- CH3CHCH2(a) → CH3CHCH(a) + H(a) on TiN(100)-N/Ti: harmonic transition-state theory on r2SCAN+rVV10//rev-vdW-DF2 (remark: the same calculation in rev-vdW-DF2 missed its lab check on barriers) log10 of the forward rate constant in s⁻¹ (200 °C) -1.7, log10 of the forward rate constant in s⁻¹ (300 °C) 0.9, log10 of the forward rate constant in s⁻¹ (400 °C) 2.6, log10 of the backward rate constant in s⁻¹ (300 °C, per site at unit coverages) 7.2, log10 of the reaction probability per collision from the gas (300 °C) -10.2
- reaction Rh(hfac)(CO)* → Rh(hfac)* + CO* on Rh(211), hfac: hexafluoroacetylacetonate: harmonic transition-state theory on r2SCAN+rVV10//rev-vdW-DF2 (remark: the same calculation in rev-vdW-DF2 missed its lab check on barriers; the slab's lower magnetic state isn't used) log10 of the forward rate constant in s⁻¹ (200 °C) 11.4, log10 of the forward rate constant in s⁻¹ (300 °C) 11.6, log10 of the forward rate constant in s⁻¹ (400 °C) 11.8, log10 of the backward rate constant in s⁻¹ (300 °C, per site at unit coverages) 10.6
- dissociation of adsorbed CH3CH2CH3 into adsorbed CH3CH2CH2 and an adsorbed H atom on Si-terminated IrSi(011) (axes b < a < c): harmonic transition-state theory on RPBE//rev-vdW-DF2 (remark: the reactant is unbound in this method, so this means little) log10 of the forward rate constant in s⁻¹ (200 °C) -0.8, log10 of the forward rate constant in s⁻¹ (300 °C) 1.4, log10 of the forward rate constant in s⁻¹ (400 °C) 2.9
- reaction Zr(N(CH3)2)2(Cp)* → Zr(N(CH3)2)2* + (Cp)* on Si-terminated ZrSi2(021) (axes c < a < b): harmonic transition-state theory on RPBE//rev-vdW-DF2 (remark: the saddle has no imaginary mode on a rigid slab; the barrier may be far too high, as the path may not begin at the reactant's lowest pose; DFT didn't follow the whole path) log10 of the forward rate constant in s⁻¹ (200 °C) -2.1, log10 of the forward rate constant in s⁻¹ (300 °C) 0.7, log10 of the forward rate constant in s⁻¹ (400 °C) 2.7, log10 of the backward rate constant in s⁻¹ (300 °C, per site at unit coverages) 0.7
- the reaction CH3Cl* → CH3* + Cl* on Ru(0001): harmonic transition-state theory on RPBE//rev-vdW-DF2 log10 of the forward rate constant in s⁻¹ (200 °C) 3.8, log10 of the forward rate constant in s⁻¹ (300 °C) 5.4, log10 of the forward rate constant in s⁻¹ (400 °C) 6.5, log10 of the backward rate constant in s⁻¹ (300 °C, per site at unit coverages) -7.8, log10 of the reaction probability per collision from the gas (300 °C) -10.3
- surface reaction CH3N(CH2)CH2O(ads) + O(ads) → CH3N(CH2)CHO(ads) + OH(ads) on Cu(111): harmonic transition-state theory on r2SCAN+rVV10//rev-vdW-DF2 (remark: the same calculation in rev-vdW-DF2 missed its lab check on barriers) log10 of the forward rate constant in s⁻¹ (200 °C, per site at unit coverages) 7.2, log10 of the forward rate constant in s⁻¹ (300 °C, per site at unit coverages) 8.3, log10 of the forward rate constant in s⁻¹ (400 °C, per site at unit coverages) 9.0, log10 of the backward rate constant in s⁻¹ (300 °C, per site at unit coverages) 0.9
- CoH(PF2)(PF3)2(a) → Co(PF2)(PF3)2(a) + H(a) on CoAl(110)-Al/Co: harmonic transition-state theory on rev-vdW-DF2 (remark: this method missed its lab check on barriers; the program warned about an electronic state) log10 of the forward rate constant in s⁻¹ (200 °C) 12.4, log10 of the forward rate constant in s⁻¹ (300 °C) 12.6, log10 of the forward rate constant in s⁻¹ (400 °C) 12.7, log10 of the backward rate constant in s⁻¹ (300 °C, per site at unit coverages) 10.3
- elementary step NH* + O* → OH* + N* on TaSi2(10-12) with Si termination: harmonic transition-state theory on rev-vdW-DF2 (remark: this method missed its lab check on barriers; the surface itself rearranges) log10 of the forward rate constant in s⁻¹ (200 °C, per site at unit coverages) 1.3, log10 of the forward rate constant in s⁻¹ (300 °C, per site at unit coverages) 3.4, log10 of the forward rate constant in s⁻¹ (400 °C, per site at unit coverages) 4.8, log10 of the backward rate constant in s⁻¹ (300 °C, per site at unit coverages) 11.4
- CH3NCH(a) → CH3NC(a) + H(a) on RhAl(110)-Al/Rh: harmonic transition-state theory on RPBE//rev-vdW-DF2 (remark: a much lower path may exist) log10 of the forward rate constant in s⁻¹ (200 °C) 6.1, log10 of the forward rate constant in s⁻¹ (300 °C) 7.6, log10 of the forward rate constant in s⁻¹ (400 °C) 8.6, log10 of the backward rate constant in s⁻¹ (300 °C, per site at unit coverages) 1.1
- dissociation of adsorbed CHOH into COH* and H* on Al-terminated θ-CuAl2(001): harmonic transition-state theory on rev-vdW-DF2 (remark: this method missed its lab check on barriers) log10 of the forward rate constant in s⁻¹ (200 °C) -3.5, log10 of the forward rate constant in s⁻¹ (300 °C) -0.4, log10 of the forward rate constant in s⁻¹ (400 °C) 1.7, log10 of the backward rate constant in s⁻¹ (300 °C, per site at unit coverages) 6.5
- decomposition of surface-bound cyclo[CH(SiI)CHCHCHCH] to surface cyclopentadienyl and surface SiI on CoSi2(111) terminated by Si: harmonic transition-state theory on RPBE//rev-vdW-DF2 log10 of the forward rate constant in s⁻¹ (200 °C) 10.7, log10 of the forward rate constant in s⁻¹ (300 °C) 11.3, log10 of the forward rate constant in s⁻¹ (400 °C) 11.8, log10 of the backward rate constant in s⁻¹ (300 °C, per site at unit coverages) 7.8
- the reaction OH* → H* + O* on Si-terminated tetragonal WSi2(112): harmonic transition-state theory on rev-vdW-DF2 (remark: this method missed its lab check on barriers; the surface itself rearranges) log10 of the forward rate constant in s⁻¹ (200 °C) -1.1, log10 of the forward rate constant in s⁻¹ (300 °C) 1.2, log10 of the forward rate constant in s⁻¹ (400 °C) 2.9, log10 of the backward rate constant in s⁻¹ (300 °C, per site at unit coverages) 0.0
- surface reaction between Al(CH3)3F* and MoF5* giving Al(CH3)2F* and Mo(CH3)F5* on molybdenum (321): harmonic transition-state theory on rev-vdW-DF2 (remark: this method missed its lab check on barriers; a bond is so stretched that an adsorbate may be little more than its pieces; the barrier may be far too high, as the path may not begin at the reactant's lowest pose; only an estimate, as no saddle converged) log10 of the forward rate constant in s⁻¹ (200 °C, per site at unit coverages) 0.6, log10 of the forward rate constant in s⁻¹ (300 °C, per site at unit coverages) 2.7, log10 of the forward rate constant in s⁻¹ (400 °C, per site at unit coverages) 4.2
- AlH(N(CH3)3)* → AlH* + N(CH3)3* on Al/Ni-terminated NiAl(110): harmonic transition-state theory on RPBE//rev-vdW-DF2 log10 of the forward rate constant in s⁻¹ (200 °C) 8.6, log10 of the forward rate constant in s⁻¹ (300 °C) 9.4, log10 of the forward rate constant in s⁻¹ (400 °C) 10.0, log10 of the backward rate constant in s⁻¹ (300 °C, per site at unit coverages) 11.3
- RuCl(CO)3(ads) → RuCl(CO)2(ads) + CO(ads) on RuAl(100) with Al termination: harmonic transition-state theory on RPBE//rev-vdW-DF2 (remark: the saddle has no imaginary mode on a rigid slab) log10 of the forward rate constant in s⁻¹ (200 °C) 8.4, log10 of the forward rate constant in s⁻¹ (300 °C) 9.2, log10 of the forward rate constant in s⁻¹ (400 °C) 9.8, log10 of the backward rate constant in s⁻¹ (300 °C, per site at unit coverages) 3.3
- dissociation of adsorbed CH3CH2OH into adsorbed CH2CH2OH and H on W(110): harmonic transition-state theory on optB88-vdW//rev-vdW-DF2 (remark: the same calculation in rev-vdW-DF2 missed its lab check on barriers) log10 of the forward rate constant in s⁻¹ (200 °C) 5.2, log10 of the forward rate constant in s⁻¹ (300 °C) 6.4, log10 of the forward rate constant in s⁻¹ (400 °C) 7.1, log10 of the backward rate constant in s⁻¹ (300 °C, per site at unit coverages) 2.3, log10 of the reaction probability per collision from the gas (300 °C) -1.6
- bond cleavage in MoO2* yielding MoO* and O* on the Mo/N-terminated (001) facet of β-phase Mo2N: harmonic transition-state theory on RPBE//rev-vdW-DF2 log10 of the forward rate constant in s⁻¹ (200 °C) -6.5, log10 of the forward rate constant in s⁻¹ (300 °C) -3.0, log10 of the forward rate constant in s⁻¹ (400 °C) -0.6, log10 of the backward rate constant in s⁻¹ (300 °C, per site at unit coverages) 11.0
- reaction MoH2Cp2* + H* → MoHCp2* + H2* on Si-terminated tetragonal MoSi2(112): harmonic transition-state theory on r2SCAN+rVV10//rev-vdW-DF2 (remark: the same calculation in rev-vdW-DF2 missed its lab check on barriers) log10 of the forward rate constant in s⁻¹ (200 °C, per site at unit coverages) 1.4, log10 of the forward rate constant in s⁻¹ (300 °C, per site at unit coverages) 3.3, log10 of the forward rate constant in s⁻¹ (400 °C, per site at unit coverages) 4.7, log10 of the backward rate constant in s⁻¹ (300 °C, per site at unit coverages) 0.9
- surface reaction CNH2_ads → NH2_ads + C_ads over Ir(111): harmonic transition-state theory on r2SCAN+rVV10//rev-vdW-DF2 (remark: the same calculation in rev-vdW-DF2 missed its lab check on barriers) log10 of the forward rate constant in s⁻¹ (200 °C) -5.9, log10 of the forward rate constant in s⁻¹ (300 °C) -2.7, log10 of the forward rate constant in s⁻¹ (400 °C) -0.4, log10 of the backward rate constant in s⁻¹ (300 °C, per site at unit coverages) 0.7
- BHOC(CH3)(CHC(CH3)(O))* → BH* + acac* on Ni(111), acac: acetylacetonate: harmonic transition-state theory on r2SCAN+rVV10//rev-vdW-DF2 (remark: the same calculation in rev-vdW-DF2 missed its lab check on barriers) log10 of the forward rate constant in s⁻¹ (200 °C) 1.4, log10 of the forward rate constant in s⁻¹ (300 °C) 3.5, log10 of the forward rate constant in s⁻¹ (400 °C) 5.0, log10 of the backward rate constant in s⁻¹ (300 °C, per site at unit coverages) 7.1
- Ta(NH3)Br3* decomposition to TaBr3* and NH3* over the N-terminated (10-11) facet of epsilon-TaN: harmonic transition-state theory on r2SCAN+rVV10//rev-vdW-DF2 (remark: the same calculation in rev-vdW-DF2 missed its lab check on barriers) log10 of the forward rate constant in s⁻¹ (200 °C) 4.1, log10 of the forward rate constant in s⁻¹ (300 °C) 5.9, log10 of the forward rate constant in s⁻¹ (400 °C) 7.1, log10 of the backward rate constant in s⁻¹ (300 °C, per site at unit coverages) 1.7
- the reaction Al(CH3)* + H* → Al* + CH4* on Al-terminated Al3Ti(110): harmonic transition-state theory on r2SCAN+rVV10//rev-vdW-DF2 (remark: the same calculation in rev-vdW-DF2 missed its lab check on barriers; a lower path, on which other bonds change too, may exist) log10 of the forward rate constant in s⁻¹ (200 °C, per site at unit coverages) -7.4, log10 of the forward rate constant in s⁻¹ (300 °C, per site at unit coverages) -3.9, log10 of the forward rate constant in s⁻¹ (400 °C, per site at unit coverages) -1.4, log10 of the backward rate constant in s⁻¹ (300 °C, per site at unit coverages) -3.7
- SiF2I_ad → SiF2_ad + I_ad on TiSi2(021) (C49 phase, Si termination, axes b > c > a): harmonic transition-state theory on optB88-vdW//rev-vdW-DF2 (remark: the same calculation in rev-vdW-DF2 missed its lab check on barriers; a pose with a barely broken bond is lower; the surface itself rearranges; an earlier saddle may be higher) log10 of the forward rate constant in s⁻¹ (200 °C) 11.1, log10 of the forward rate constant in s⁻¹ (300 °C) 11.3, log10 of the forward rate constant in s⁻¹ (400 °C) 11.4
- CH3C(CH2)NCCHN(a) → CH3C(CH)NCCHN(a) + H(a) on CoSi(100)-Co/Si: harmonic transition-state theory on optB88-vdW//rev-vdW-DF2 (remark: the same calculation in rev-vdW-DF2 missed its lab check on barriers) log10 of the forward rate constant in s⁻¹ (200 °C) 7.0, log10 of the forward rate constant in s⁻¹ (300 °C) 8.2, log10 of the forward rate constant in s⁻¹ (400 °C) 9.1, log10 of the backward rate constant in s⁻¹ (300 °C, per site at unit coverages) 11.0
- the reaction Ta(N(CH3)2)2* + H* → Ta(N(CH3)2)* + HN(CH3)2* on Al-terminated Al3Ta(110): harmonic transition-state theory on rev-vdW-DF2 (remark: this method missed its lab check on barriers; the saddle is only one stage's, and another may be higher; DFT didn't follow the whole path) log10 of the forward rate constant in s⁻¹ (200 °C, per site at unit coverages) -0.3, log10 of the forward rate constant in s⁻¹ (300 °C, per site at unit coverages) 2.3, log10 of the forward rate constant in s⁻¹ (400 °C, per site at unit coverages) 4.0, log10 of the backward rate constant in s⁻¹ (300 °C, per site at unit coverages) 5.9
- splitting of chemisorbed SiFI3 into adsorbed SiFI2 and an iodine adatom on Si-terminated NbSi2(10-12): harmonic transition-state theory on RPBE//rev-vdW-DF2 (remark: the reactant is unbound in this method, so this means little) log10 of the forward rate constant in s⁻¹ (200 °C) 12.9, log10 of the forward rate constant in s⁻¹ (300 °C) 12.9, log10 of the forward rate constant in s⁻¹ (400 °C) 12.9
- PO* → O* + P* dissociation on Si-terminated RhSi(011) (MnP type, axes b < a < c): harmonic transition-state theory on rev-vdW-DF2 (remark: this method missed its lab check on barriers) log10 of the forward rate constant in s⁻¹ (200 °C) 2.3, log10 of the forward rate constant in s⁻¹ (300 °C) 4.3, log10 of the forward rate constant in s⁻¹ (400 °C) 5.6, log10 of the backward rate constant in s⁻¹ (300 °C, per site at unit coverages) 10.7
- the reaction MoI3* → MoI2* + I* on Si-terminated Mo3Si(110): harmonic transition-state theory on RPBE//rev-vdW-DF2 log10 of the forward rate constant in s⁻¹ (200 °C) 10.1, log10 of the forward rate constant in s⁻¹ (300 °C) 10.4, log10 of the forward rate constant in s⁻¹ (400 °C) 10.7, log10 of the backward rate constant in s⁻¹ (300 °C, per site at unit coverages) 10.3
- the reaction Al(N(CH3)2)2(CH3)* → Al(N(CH3)2)2* + CH3* on Al-terminated γ-TiAl(110): harmonic transition-state theory on RPBE//rev-vdW-DF2 (remark: the saddle has no imaginary mode on a rigid slab) log10 of the forward rate constant in s⁻¹ (200 °C) 5.4, log10 of the forward rate constant in s⁻¹ (300 °C) 6.7, log10 of the forward rate constant in s⁻¹ (400 °C) 7.7, log10 of the backward rate constant in s⁻¹ (300 °C, per site at unit coverages) 5.9, log10 of the reaction probability per collision from the gas (300 °C) -3.9
- the reaction TiBr* → Ti* + Br* on Si-terminated TiSi(210) (axes b < c < a): harmonic transition-state theory on r2SCAN+rVV10//rev-vdW-DF2 (remark: the same calculation in rev-vdW-DF2 missed its lab check on barriers) log10 of the forward rate constant in s⁻¹ (200 °C) -0.4, log10 of the forward rate constant in s⁻¹ (300 °C) 1.8, log10 of the forward rate constant in s⁻¹ (400 °C) 3.4, log10 of the backward rate constant in s⁻¹ (300 °C, per site at unit coverages) 11.8
- elementary step CH2NH2* → CH2* + NH2* on NiSi(111) with mixed Ni/Si termination: harmonic transition-state theory on optB88-vdW//rev-vdW-DF2 (remark: the same calculation in rev-vdW-DF2 missed its lab check on barriers) log10 of the forward rate constant in s⁻¹ (200 °C) 3.0, log10 of the forward rate constant in s⁻¹ (300 °C) 4.9, log10 of the forward rate constant in s⁻¹ (400 °C) 6.2, log10 of the backward rate constant in s⁻¹ (300 °C, per site at unit coverages) -3.6
- the reaction (Cp)* → CHCHCHCHCH* on Co(0001): harmonic transition-state theory on RPBE//rev-vdW-DF2 log10 of the forward rate constant in s⁻¹ (200 °C) 3.3, log10 of the forward rate constant in s⁻¹ (300 °C) 4.9, log10 of the forward rate constant in s⁻¹ (400 °C) 6.1, log10 of the backward rate constant in s⁻¹ (300 °C) 8.8